Sc2RuAlO6 (space group R-3, no. 148) was studied in DFT-HSE06, where its calculated electronic band gap equals 2.17 eV.

Hf4Ni4BiSb3 (space group Pmm2) was studied in rVV10, where its N(E) within ~0.4 eV of EF equals 0.648 states/eV per atom and its relative energy vs. Fmm2 ordering equals -0.678 meV/atom.

ordered In0.5Al0.5P0.5Sb0.5 (space group P3m1, no. 156) was studied in DFT-r2SCAN, where its directionally averaged hole effective mass (harmonic mean) equals 0.212 m₀, its Hill-averaged shear modulus GH equals 32.32 GPa, its Young's modulus (Voigt–Reuss–Hill average) equals 82.39 GPa, its elastic constant C11 equals 108.3 GPa and its elastic constant C12 equals 41.55 GPa.

BaAl2ZrO6 (space group I-42m, no. 121) was studied in DFT-PBEsol, where its formation enthalpy equals -3.00 eV per atom.